First-principles data

Within DFT (r2SCAN), the 197Au Mössbauer spectrum of ScAu2Al2 [I4/mmm] is found to have an Au quadrupole splitting of -2.12 mm/s, a V_zz(Au) of -20.0 ×10²¹ V/m² and an Au quadrupolar asymmetry parameter η_Q of 0.00.
The 197Au Mössbauer spectrum of Rb3K2AuSb2 [R-3m] was studied in r2SCAN+rVV10, where its Au quadrupole splitting equals -5.52 mm/s, its V_zz(Au) equals -52.1 ×10²¹ V/m² and its Au quadrupolar asymmetry parameter η_Q equals 0.00.
Within r2SCAN+rVV10, Ir-193 Moessbauer spectrometry of IrTe6I3 [R-3c] is found to have an Ir quadrupole splitting of -0.16 mm/s, a V_zz(Ir) of -1.04 ×10²¹ V/m² and an Ir quadrupolar asymmetry parameter η_Q of 0.00.
Ir-193 Moessbauer spectrometry of SrIrSiO6 [P312] was studied in DFT (r2SCAN), where its Ir quadrupole splitting equals 1.35 mm/s, its V_zz(Ir) equals 8.71 ×10²¹ V/m² and its Ir quadrupolar asymmetry parameter η_Q equals 0.13.
Within DFT (r2SCAN), Au-197 Moessbauer spectrometry of AuGaSn [P-1] is found to have an Au quadrupole splitting of -0.92 mm/s, a V_zz(Au) of -7.85 ×10²¹ V/m² and an Au quadrupolar asymmetry parameter η_Q of 0.84.
Within DFT (r2SCAN), the 193Ir Mössbauer spectrum of WMnIr2 [P4/mmm] is found to have an Ir quadrupole splitting of -1.08 mm/s, a V_zz(Ir) of -6.49 ×10²¹ V/m² and an Ir quadrupolar asymmetry parameter η_Q of 0.69.
Ir-193 Moessbauer spectrometry of Hf2Ni3IrSi4 [P-4m2] was studied in DFT (r2SCAN), where its Ir quadrupole splitting equals -1.46 mm/s, its V_zz(Ir) equals -9.47 ×10²¹ V/m² and its Ir quadrupolar asymmetry parameter η_Q equals 0.00.
Au-197 Moessbauer spectrometry of CsAuGa2 [Cmcm] was studied in DFT (r2SCAN), where its Au quadrupole splitting equals 2.53 mm/s, its V_zz(Au) equals 23.8 ×10²¹ V/m² and its Au quadrupolar asymmetry parameter η_Q equals 0.07.
Within DFT (r2SCAN), the 197Au Mössbauer spectrum of Ca5Pd4Au [P4/mmm] is found to have an Au quadrupole splitting of -0.07 mm/s.
Within DFT (r2SCAN), Au-197 Moessbauer spectrometry of Sc3Cu2Au [P4/mmm] is found to have an Au quadrupole splitting of -1.11 mm/s, a V_zz(Au) of -10.4 ×10²¹ V/m² and an Au quadrupolar asymmetry parameter η_Q of 0.00.
Within DFT (r2SCAN), Au-197 Moessbauer spectrometry of Ca2Ag3Au [Cm] is found to have an Au quadrupole splitting of 1.75 mm/s, a V_zz(Au) of 16.0 ×10²¹ V/m² and an Au quadrupolar asymmetry parameter η_Q of 0.41.
Ir-193 Moessbauer spectrometry of Gd3Ir [Pnma] was studied in DFT (r2SCAN), where its Ir quadrupole splitting equals 3.86 mm/s, its V_zz(Ir) equals 23.9 ×10²¹ V/m² and its Ir quadrupolar asymmetry parameter η_Q equals 0.54.
Within r2SCAN+rVV10, Au-197 Moessbauer spectrometry of Ca2AuBi [P4/mmm] is found to have an Au quadrupole splitting of 1.82 mm/s, a V_zz(Au) of 17.1 ×10²¹ V/m² and an Au quadrupolar asymmetry parameter η_Q of 0.00.
Within r2SCAN+rVV10, Ir-193 Moessbauer spectrometry of FrIrCl6 [R-3m] is found to have an Ir quadrupole splitting of 1.36 mm/s, a V_zz(Ir) of 8.82 ×10²¹ V/m² and an Ir quadrupolar asymmetry parameter η_Q of 0.00.
Ir-193 Moessbauer spectrometry of Sc3Rh2Ir [P-3m1] was studied in DFT (r2SCAN), where its Ir quadrupole splitting equals 0.07 mm/s, its V_zz(Ir) equals 0.48 ×10²¹ V/m² and its Ir quadrupolar asymmetry parameter η_Q equals 0.00.
Ir-193 Moessbauer spectrometry of HfZrCo2Ir2Zn2 [P-4m2] was studied in DFT (r2SCAN), where its Ir quadrupole splitting equals 0.36 mm/s, its V_zz(Ir) equals 2.11 ×10²¹ V/m² and its Ir quadrupolar asymmetry parameter η_Q equals 0.78.
Within DFT (r2SCAN), Au-197 Moessbauer spectrometry of Ca2AuSi [P21/m] is found to have an Au quadrupole splitting of 5.39 mm/s, a V_zz(Au) of 44.8 ×10²¹ V/m² and an Au quadrupolar asymmetry parameter η_Q of 0.93.
The 193Ir Mössbauer spectrum of AgIrAsO6 [P-31c] was studied in DFT (r2SCAN), where its Ir quadrupole splitting equals 0.90 mm/s, its V_zz(Ir) equals 5.54 ×10²¹ V/m² and its Ir quadrupolar asymmetry parameter η_Q equals 0.59.
Ir-193 Moessbauer spectrometry of YIrPO [P4/nmm] was studied in DFT (r2SCAN), where its Ir quadrupole splitting equals 0.60 mm/s, its V_zz(Ir) equals 3.90 ×10²¹ V/m² and its Ir quadrupolar asymmetry parameter η_Q equals 0.00.
Au-197 Moessbauer spectrometry of Ca7Au3 [P63mc] was studied in DFT (r2SCAN), where its Au quadrupole splitting equals 1.41 mm/s, its V_zz(Au) equals 12.6 ×10²¹ V/m² and its Au quadrupolar asymmetry parameter η_Q equals 0.55.
Within DFT (r2SCAN), the 193Ir Mössbauer spectrum of CaIrSn [Pnma] is found to have an Ir quadrupole splitting of 2.55 mm/s, a V_zz(Ir) of 16.4 ×10²¹ V/m² and an Ir quadrupolar asymmetry parameter η_Q of 0.21.
Ir-193 Moessbauer spectrometry of IrPd2Zn8 [Immm] was studied in DFT (r2SCAN), where its Ir quadrupole splitting equals -1.80 mm/s, its V_zz(Ir) equals -10.7 ×10²¹ V/m² and its Ir quadrupolar asymmetry parameter η_Q equals 0.77.
Ir-193 Moessbauer spectrometry of CaIr6Ga12 [R-3m] was studied in DFT (r2SCAN), where its Ir quadrupole splitting equals 1.76 mm/s, its V_zz(Ir) equals 10.0 ×10²¹ V/m² and its Ir quadrupolar asymmetry parameter η_Q equals 0.95.
Ir-193 Moessbauer spectrometry of Fe2IrPd [P4/mmm] was studied in DFT (r2SCAN), where its Ir quadrupole splitting equals 0.69 mm/s, its V_zz(Ir) equals 4.46 ×10²¹ V/m² and its Ir quadrupolar asymmetry parameter η_Q equals 0.00.
Au-197 Moessbauer spectrometry of CsAuThTe3 [Cmcm] was studied in r2SCAN+rVV10, where its Au quadrupole splitting equals -0.40 mm/s, its V_zz(Au) equals -3.81 ×10²¹ V/m² and its Au quadrupolar asymmetry parameter η_Q equals 0.04.
Within DFT (r2SCAN), Au-197 Moessbauer spectrometry of Hf2CuAuGa2 [P3m1] is found to have an Au quadrupole splitting of 0.19 mm/s, a V_zz(Au) of 1.83 ×10²¹ V/m² and an Au quadrupolar asymmetry parameter η_Q of 0.00.
Within DFT (r2SCAN), the 193Ir Mössbauer spectrum of Cu3Ir4O12 [Im-3] is found to have an Ir quadrupole splitting of 1.70 mm/s, a V_zz(Ir) of 11.0 ×10²¹ V/m² and an Ir quadrupolar asymmetry parameter η_Q of 0.00.
The 193Ir Mössbauer spectrum of Y2Rh3IrGa4 [P-4m2] was studied in DFT (r2SCAN), where its Ir quadrupole splitting equals 3.67 mm/s, its V_zz(Ir) equals 23.8 ×10²¹ V/m² and its Ir quadrupolar asymmetry parameter η_Q equals 0.00.
Within r2SCAN+rVV10, Ir-193 Moessbauer spectrometry of IrPtBi4 [P2/m] is found to have an Ir quadrupole splitting of -1.69 mm/s, a V_zz(Ir) of -10.8 ×10²¹ V/m² and an Ir quadrupolar asymmetry parameter η_Q of 0.31.
The 197Au Mössbauer spectrum of Ti2CrIr2AuAl2 [P-4m2] was studied in DFT (r2SCAN), where its Au quadrupole splitting equals 0.28 mm/s, its V_zz(Au) equals 2.66 ×10²¹ V/m² and its Au quadrupolar asymmetry parameter η_Q equals 0.00.
Within DFT (r2SCAN), Au-197 Moessbauer spectrometry of PtAu2Zn3 [C2/c] is found to have an Au quadrupole splitting of -1.62 mm/s, a V_zz(Au) of -15.1 ×10²¹ V/m² and an Au quadrupolar asymmetry parameter η_Q of 0.26.
Ir-193 Moessbauer spectrometry of SnIrO4 [Cmmm] was studied in DFT (r2SCAN), where its Ir quadrupole splitting equals -2.34 mm/s, its V_zz(Ir) equals -15.1 ×10²¹ V/m² and its Ir quadrupolar asymmetry parameter η_Q equals 0.14.